First-principles data

- orthorhombic Al4PdSc (space group Cmcm, orthorhombic): DFT-r2SCAN interband part of Im ε(ω) at a photon energy of 0.5 eV 53, interband part of Im ε(ω) at a photon energy of 0.75 eV 40, interband part of Im ε(ω) at a photon energy of 1 eV 36, interband part of Im ε(ω) at a photon energy of 1.25 eV 34, interband part of Im ε(ω) at a photon energy of 1.5 eV 36, interband part of Im ε(ω) at a photon energy of 2 eV 29
- tetragonal Zn2AuPtMg2Sc2 (space group P-4m2, tetragonal): DFT-r2SCAN interband part of Im ε(ω) at a photon energy of 3 eV 9.6, interband part of Im ε(ω) at a photon energy of 5 eV 7.3
- orthorhombic Ga5Pd3Ca2 (space group Ibam, orthorhombic): DFT-r2SCAN interband part of Im ε(ω) at a photon energy of 0.5 eV 82, interband part of Im ε(ω) at a photon energy of 0.75 eV 54, interband part of Im ε(ω) at a photon energy of 1 eV 43, interband part of Im ε(ω) at a photon energy of 1.25 eV 31, interband part of Im ε(ω) at a photon energy of 1.5 eV 25, interband part of Im ε(ω) at a photon energy of 2 eV 13
- cubic MgDy (space group Pm-3m, cubic): DFT-r2SCAN interband part of Im ε(ω) at a photon energy of 0.5 eV 22, interband part of Im ε(ω) at a photon energy of 0.75 eV 19, interband part of Im ε(ω) at a photon energy of 1 eV 17, interband part of Im ε(ω) at a photon energy of 1.25 eV 23, interband part of Im ε(ω) at a photon energy of 1.5 eV 28, interband part of Im ε(ω) at a photon energy of 2 eV 19